{"formula": "Si(111):Cl with one Cl per top Si", "case": "etch step (*Si)SiCl3 → *SiCl + SiCl2(g) (SiCl2 leaving; once the site has reacted with 2 HCl), 1.15 nm² supercell", "xc": "rev-vdW-DF2//r2SCAN+rVV10", "remark": "r2SCAN+rVV10 missed its lab check on barriers; includes the strain of a crowded layer; its electronic state is in doubt", "reverse reaction barrier with an intermediate as the initial state [eV]": 0.26, "effective barrier including desorption, defined as the largest rise from any state to a later state [eV]": 0.31}
{"formula": "α-cristobalite SiO2(101) with 4.9 single silanols per nm²", "case": "reaction O-SiH(NMe2)2* + H2O → O-SiH(NMe2)(OH)* + HNMe2 (co-reactant's ligand exchange; following O-H* + SiH(NMe2)3 → O-SiH(NMe2)2* + HNMe2; the grafted Si is bonded to one O of the surface), 1.63 nm² cell", "xc": "r2SCAN+rVV10", "remark": "this method missed its lab check on barriers; a higher saddle may lie on the way; other bonds change too; the by-product is still bonded", "reverse reaction barrier relative to the adsorbed product state [eV]": 0.48}